crystal, space group, case, functional, remark, result, observed
monoclinic SrGa4O7 (strontium gallium oxide), "C2/c, #15", temperature: 300, DFT (PBEsol), -, "maximum directional κ_lat at room temperature from the phonon BTE with PBEsol force constants 4.97 W/m-K; orientation-averaged κph at room temperature with all elements monoisotopic, from PBEsol Boltzmann transport 3.83 W/m-K; four-phonon scattering fraction for heat-carrying phonons at room temperature (BTE, PBEsol) 15.3 %; mean free path at which the normalised cumulative κph reaches 0.5 at room temperature in PBEsol BTE calculations 27.9 nm; κL along a at room temperature (PBEsol, phonon BTE) 3.44 W/m-K; PBEsol phonon thermal conductivity in the b direction at room temperature from Boltzmann transport theory 3.05 W/m-K", -
chalcopyrite BeSiAs2, I-42d, temperature: 300, DFT (PBEsol), -, "maximum directional κ_lat at room temperature from the phonon BTE with PBEsol force constants 115.66 W/m-K; orientation-averaged κph at room temperature with all elements monoisotopic, from PBEsol Boltzmann transport 115.97 W/m-K; four-phonon scattering fraction for heat-carrying phonons at room temperature (BTE, PBEsol) 15.7 %; mean free path at which the normalised cumulative κph reaches 0.5 at room temperature in PBEsol BTE calculations 453.4 nm; κL along a at room temperature (PBEsol, phonon BTE) 114.69 W/m-K; PBEsol phonon thermal conductivity in the b direction at room temperature from Boltzmann transport theory 114.69 W/m-K", -
orthorhombic CuPdS2 (copper palladium sulfide), "Pmna, #53", temperature: 300, DFT (PBEsol), "without scattering by electrons; metallic, and in good metals electrons carry most of the heat; the lattice part leaves out scattering by electrons, so may be too high", "maximum directional κ_lat at room temperature from the phonon BTE with PBEsol force constants 16.35 W/m-K; orientation-averaged κph at room temperature with all elements monoisotopic, from PBEsol Boltzmann transport 14.00 W/m-K; κL along a at room temperature (PBEsol, phonon BTE) 11.73 W/m-K; PBEsol phonon thermal conductivity in the b direction at room temperature from Boltzmann transport theory 13.03 W/m-K; phonon contribution to the thermal conductivity along c at room temperature (Peierls–Boltzmann equation, GGA-PBEsol) 16.35 W/m-K", -
cubic ordered Mg0.75Zn0.25Te, "P-43m, #215", temperature: 300, DFT (PBEsol), -, "maximum directional κ_lat at room temperature from the phonon BTE with PBEsol force constants 8.32 W/m-K; orientation-averaged κph at room temperature with all elements monoisotopic, from PBEsol Boltzmann transport 8.58 W/m-K; four-phonon scattering fraction for heat-carrying phonons at room temperature (BTE, PBEsol) 20.7 %; mean free path at which the normalised cumulative κph reaches 0.5 at room temperature in PBEsol BTE calculations 186.1 nm; κL along a at room temperature (PBEsol, phonon BTE) 8.32 W/m-K; PBEsol phonon thermal conductivity in the b direction at room temperature from Boltzmann transport theory 8.32 W/m-K", -
monoclinic Ga2Cu2SeS3, "C2, #5", temperature: 300, DFT (PBEsol), -, "maximum directional κ_lat at room temperature from the phonon BTE with PBEsol force constants 11.99 W/m-K; orientation-averaged κph at room temperature with all elements monoisotopic, from PBEsol Boltzmann transport 11.08 W/m-K; four-phonon scattering fraction for heat-carrying phonons at room temperature (BTE, PBEsol) 13.9 %; mean free path at which the normalised cumulative κph reaches 0.5 at room temperature in PBEsol BTE calculations 247.4 nm; κL along a at room temperature (PBEsol, phonon BTE) 11.09 W/m-K; PBEsol phonon thermal conductivity in the b direction at room temperature from Boltzmann transport theory 9.96 W/m-K", -
chalcopyrite AlAgTe2, -, temperature: 300, DFT (PBEsol), -, "maximum directional κ_lat at room temperature from the phonon BTE with PBEsol force constants 2.22 W/m-K; orientation-averaged κph at room temperature with all elements monoisotopic, from PBEsol Boltzmann transport 2.17 W/m-K; four-phonon scattering fraction for heat-carrying phonons at room temperature (BTE, PBEsol) 25.4 %; mean free path at which the normalised cumulative κph reaches 0.5 at room temperature in PBEsol BTE calculations 87.1 nm; κL along a at room temperature (PBEsol, phonon BTE) 2.22 W/m-K; PBEsol phonon thermal conductivity in the b direction at room temperature from Boltzmann transport theory 2.22 W/m-K", -
orthorhombic YScO3 (yttrium scandium oxide), "Pnma, #62", temperature: 300, DFT (PBEsol), -, "maximum directional κ_lat at room temperature from the phonon BTE with PBEsol force constants 3.05 W/m-K; orientation-averaged κph at room temperature with all elements monoisotopic, from PBEsol Boltzmann transport 3.04 W/m-K; four-phonon scattering fraction for heat-carrying phonons at room temperature (BTE, PBEsol) 19.4 %; mean free path at which the normalised cumulative κph reaches 0.5 at room temperature in PBEsol BTE calculations 17.7 nm; κL along a at room temperature (PBEsol, phonon BTE) 3.04 W/m-K; PBEsol phonon thermal conductivity in the b direction at room temperature from Boltzmann transport theory 3.05 W/m-K", "YScO3 (cubic sesquioxide, Ia-3): thermal conductivity = 4.1 W/(m K) (single crystal, undoped)"
tetragonal Ag2InAlSe4 (silver indium aluminum selenide), "I-4, #82", temperature: 300, DFT (PBEsol), -, "maximum directional κ_lat at room temperature from the phonon BTE with PBEsol force constants 0.92 W/m-K; orientation-averaged κph at room temperature with all elements monoisotopic, from PBEsol Boltzmann transport 0.89 W/m-K; four-phonon scattering fraction for heat-carrying phonons at room temperature (BTE, PBEsol) 33.8 %; mean free path at which the normalised cumulative κph reaches 0.5 at room temperature in PBEsol BTE calculations 32.6 nm; κL along a at room temperature (PBEsol, phonon BTE) 0.92 W/m-K; PBEsol phonon thermal conductivity in the b direction at room temperature from Boltzmann transport theory 0.92 W/m-K", -